TiTa₄ (space group R-3m) (ε_biax = -2.4% in the (0001) plane) was studied in DFT-r2SCAN, where its lattice constant a equals 4.549 Å, its lattice constant c equals 14.56 Å, its density equals 14.73 g/cm³, its mean distance to the nearest neighbour equals 2.796 Å, its shortest distance from Ta to its first shell of neighbours equals 2.793 Å and its longest distance from Ta to its first shell of neighbours equals 2.956 Å.
Within DFT-PBEsol, K3Sb (space group P63/mmc) is found to have a lattice constant a of 6.020 Å, a lattice constant c of 10.69 Å, a density of 2.367 g/cm³ and a mean distance to the nearest neighbour of 3.510 Å. Experiment gives it a = 6.03, c = 10.69 Å (α) and a density of 2.35 g/cm³ (hexagonal, calculated density).
Y₃AlN (space group Pm-3m) was studied in DFT-r2SCAN, where its lattice constant a equals 4.769 Å, its density equals 4.711 g/cm³, its mean distance to the nearest neighbour equals 2.582 Å and its mean distance from Al to its 12 nearest neighbours equals 3.372 Å.
CdZnSSe (space group Pmn21) was studied in DFT-r2SCAN, where its lattice constant a equals 4.073 Å, its lattice constant b equals 7.065 Å, its lattice constant c equals 6.667 Å, its density equals 4.999 g/cm³, its mean distance to the nearest neighbour equals 2.413 Å and its mean distance from Zn to its 4 nearest neighbours equals 2.434 Å.
Within DFT-r2SCAN, Mo₂GaC MAX phase is found to have a lattice constant a of 3.055 Å, a lattice constant c of 13.09 Å, a density of 8.586 g/cm³, a mean distance to the nearest neighbour of 2.273 Å, a shortest distance from Ga to its first shell of neighbours of 2.748 Å and a longest distance from Ga to its first shell of neighbours of 3.055 Å. Experiment gives it a = 3.01, c = 13.18 Å (MAX phase) and a density of 8.79 g/cm³ (theoretical density from lattice parameters).
Within HSE06+D3, Ga₂TeS (space group P6₃mc) (P = 3 GPa) is found to have a lattice constant a of 3.778 Å, a lattice constant c of 15.64 Å, a density of 5.136 g/cm³, a mean distance to the nearest neighbour of 2.441 Å, a shortest distance from S to its first shell of neighbours of 2.386 Å and a longest distance from S to its first shell of neighbours of 2.386 Å.
BaIrRhO₆ (space group P312) was studied in DFT-PBEsol, where its lattice constant a equals 5.268 Å, its lattice constant c equals 5.482 Å, its density equals 6.662 g/cm³ and its mean distance to the nearest neighbour equals 2.013 Å.
Within DFT-r2SCAN, In₅P₄Sb (space group Cm) (+2% strain applied along the [100] axis) is found to have a lattice constant a of 14.42 Å, a lattice constant b of 4.258 Å, a lattice constant c of 10.47 Å, a density of 4.911 g/cm³, a mean distance to the nearest neighbour of 2.593 Å and a shortest distance from P to its first shell of neighbours of 2.565 Å.
Within DFT-PBEsol, MgSn₂As₂ (space group Cmc2₁) is found to have a lattice constant a of 4.385 Å, a lattice constant b of 16.23 Å, a lattice constant c of 6.789 Å, a density of 5.657 g/cm³, a mean distance to the nearest neighbour of 2.767 Å and a mean distance from As to its 6 nearest neighbours of 2.885 Å.
InAlPAs (space group P3m1) (-3% strain applied along the [1-100] axis) was studied in DFT-r2SCAN, where its lattice constant a equals 4.005 Å, its lattice constant c equals 6.740 Å, its density equals 4.304 g/cm³, its mean distance to the nearest neighbour equals 2.423 Å, its shortest distance from Al to its first shell of neighbours equals 2.364 Å and its longest distance from Al to its first shell of neighbours equals 2.479 Å.
SrCaY2Au4Zn4 (space group C2/m) (-1.2% biaxial strain in the (001) plane) was studied in DFT-r2SCAN, where its lattice constant a equals 16.78 Å, its lattice constant b equals 4.466 Å, its lattice constant c equals 7.859 Å, its density equals 8.541 g/cm³, its mean distance to the nearest neighbour equals 2.786 Å and its shortest distance from Zn to its first shell of neighbours equals 2.592 Å.
NbVRh₂Pt₂Zn₂ (space group C222) was studied in DFT-r2SCAN, where its lattice constant a equals 5.596 Å, its lattice constant b equals 7.347 Å, its lattice constant c equals 5.602 Å, its density equals 12.55 g/cm³ and its mean distance to the nearest neighbour equals 2.692 Å.
Mg3RhGa2 (space group Immm) was studied in DFT-r2SCAN, where its lattice constant a equals 3.266 Å, its lattice constant b equals 4.369 Å, its lattice constant c equals 15.01 Å, its density equals 4.888 g/cm³ and its mean distance to the nearest neighbour equals 2.646 Å.
Sc₄As₃S (space group Cmmm) (ε_biax = -1% in the (001) plane) was studied in DFT-r2SCAN, where its lattice constant a equals 7.583 Å, its lattice constant b equals 10.71 Å, its lattice constant c equals 3.850 Å, its density equals 4.637 g/cm³, its mean distance to the nearest neighbour equals 2.676 Å and its shortest distance from Sc to its first shell of neighbours equals 2.670 Å.
Within DFT-r2SCAN, rock-salt NaF (space group Fm-3m) is found to have a lattice constant a of 4.582 Å, a density of 2.899 g/cm³, a mean distance to the nearest neighbour of 2.291 Å, a shortest distance from F to its first shell of neighbours of 2.291 Å and a longest distance from F to its first shell of neighbours of 2.291 Å. As measured, it has a = 4.624 Å (rock salt) and a density of 2.79 g/cm³ (cubic, single crystal, 298 K).
Within DFT-r2SCAN, LaScPt₂Zn (space group I-4m2) (ε_biax = -1.5% in the (001) plane) is found to have a lattice constant a of 4.031 Å, a lattice constant c of 12.65 Å, a density of 10.33 g/cm³, a mean distance to the nearest neighbour of 2.780 Å, a shortest distance from Zn to its first shell of neighbours of 2.682 Å and a longest distance from Zn to its first shell of neighbours of 2.850 Å.